Simulation summary

PBEsol ΔSCF on r²SCAN geometries gives the B–F complex (B$_{\mathrm{Si}}$–F$_{\mathrm{O}}$) in tetragonal hafnium silicate in I4$_{1}$/amd (charge 0, atom: Hf with 7 O at 2.09 to 2.30 Å and 1 F at 2.21 Å, 2.2 Å from the defect) (remark: such values missed their lab check, which had only other elements; the frozen core may make Hf's shifts 10 to 20% too large) a Hf 4f BE shift vs. pristine crystal of 0.20 eV.